Formula; Space group; System; experiment; Theory; Result
orthorhombic CsPbBr3; Pnma; -1.6% uniaxial strain along [010]; -; SOGGA11-X; "onset of strong absorption (10 per μm) 6.128 eV; reflectance at 589 nm 9.144 %; refractive index at 589 nm 1.867; extinction coefficient at 589 nm 0.000; refractive index at 193 nm 2.903; extinction coefficient at 193 nm 0.544"
HCl3; P21/m; -; -; rev-vdW-DF2; "onset of strong absorption (10 per μm) 3.010 eV; reflectance at 589 nm 10.37 %; refractive index at 589 nm 1.945; extinction coefficient at 589 nm 0.087; refractive index at 193 nm 2.191; extinction coefficient at 193 nm 0.155"
SnHfPb2O6; P4/mmm, No. 123; -; -; r2SCAN+rVV10; "onset of strong absorption (10 per μm) 3.917 eV; reflectance at 589 nm 18.53 %; refractive index at 589 nm 2.512; extinction coefficient at 589 nm 0.000; refractive index at 193 nm 2.317; extinction coefficient at 193 nm 1.588"
tetradymite-type Bi2Se2Te; -; +3.6% uniaxial deformation along [0001], cell otherwise fixed; -; HSE06+D3; "onset of strong absorption (10 per μm) 1.891 eV; reflectance at 589 nm 51.84 %; refractive index at 589 nm 5.799; extinction coefficient at 589 nm 1.392; refractive index at 193 nm 0.919; extinction coefficient at 193 nm 1.584"
LaF3; P6_3/mmc, No. 194; +2% uniaxial deformation along [0001], cell otherwise fixed; unstrained LaF3 (tysonite, P-3c1): refractive index = 1.6 (single crystal); HSE; "onset of strong absorption (10 per μm) 9.834 eV; reflectance at 589 nm 5.453 %; refractive index at 589 nm 1.609; extinction coefficient at 589 nm 0.000; refractive index at 193 nm 1.709; extinction coefficient at 193 nm 0.000"
PdGeO3; C2/m; -; -; MVS; "onset of strong absorption (10 per μm) 4.182 eV; reflectance at 589 nm 15.71 %; refractive index at 589 nm 2.291; extinction coefficient at 589 nm 0.205; refractive index at 193 nm 1.639; extinction coefficient at 193 nm 1.202"
Zr2TiS5Se; Cm, No. 8; -2.25% isotropic strain within the (001) plane; -; MVS; "onset of strong absorption (10 per μm) 1.533 eV; reflectance at 589 nm 38.04 %; refractive index at 589 nm 3.611; extinction coefficient at 589 nm 1.433; refractive index at 193 nm 2.073; extinction coefficient at 193 nm 1.753"
2H delafossite AlAgO2; -; -; -; MS0; "onset of strong absorption (10 per μm) 2.978 eV; reflectance at 589 nm 19.88 %; refractive index at 589 nm 2.609; extinction coefficient at 589 nm 0.000; refractive index at 193 nm 0.816; extinction coefficient at 193 nm 1.028"
CdAs2; I4122; +1% biaxial strain in the (110) plane; -; sX-LDA; "onset of strong absorption (10 per μm) 1.794 eV; reflectance at 589 nm 43.69 %; refractive index at 589 nm 4.689; extinction coefficient at 589 nm 0.973; refractive index at 193 nm 1.217; extinction coefficient at 193 nm 2.203"
AlGaIn2N4; Amm2, No. 38; +1% strain applied along the [100] axis; -; B3PW91; "onset of strong absorption (10 per μm) 3.225 eV; reflectance at 589 nm 18.31 %; refractive index at 589 nm 2.496; extinction coefficient at 589 nm 0.007; refractive index at 193 nm 2.620; extinction coefficient at 193 nm 0.756"
CsIBr6; R-3; -; -; r²SCAN; "onset of strong absorption (10 per μm) 2.050 eV; reflectance at 589 nm 36.87 %; refractive index at 589 nm 3.957; extinction coefficient at 589 nm 0.709"
Nb2MoO8; Cmm2; on the lattice of V2MoO8; -; v2-sregTM; "onset of strong absorption (10 per μm) 2.898 eV; reflectance at 589 nm 19.97 %; refractive index at 589 nm 2.616; extinction coefficient at 589 nm 0.004; refractive index at 193 nm 1.752; extinction coefficient at 193 nm 1.768"
Ag3PO4; P-43n; +0.8% uniaxial strain along [001]; unstrained Ag3PO4 (cubic H2_1, P-43n): refractive index = 1.975 (at 589 nm); GGA-PBEsol; "onset of strong absorption (10 per μm) 3.620 eV; reflectance at 589 nm 15.44 %; refractive index at 589 nm 2.276; extinction coefficient at 589 nm 0.186; refractive index at 193 nm 1.812; extinction coefficient at 193 nm 0.981"
TiCaP2O8; C2/m, No. 12; +1.2% isotropic strain within the (100) plane; -; CAM-B3LYP; "onset of strong absorption (10 per μm) 7.747 eV; reflectance at 589 nm 5.958 %; refractive index at 589 nm 1.646; extinction coefficient at 589 nm 0.000; refractive index at 193 nm 1.839; extinction coefficient at 193 nm 0.000"
TaLi7O6; R3, No. 146; applied [0001]–[11-20] shear of +2.25%; -; r²SCAN; "onset of strong absorption (10 per μm) 5.262 eV; reflectance at 589 nm 9.480 %; refractive index at 589 nm 1.890; extinction coefficient at 589 nm 0.000; refractive index at 193 nm 1.811; extinction coefficient at 193 nm 1.177"
KCsGe2P2; P3m1, No. 156; -; -; SCAN0; "onset of strong absorption (10 per μm) 2.953 eV; reflectance at 589 nm 25.68 %; refractive index at 589 nm 3.053; extinction coefficient at 589 nm 0.056; refractive index at 193 nm 1.700; extinction coefficient at 193 nm 2.223"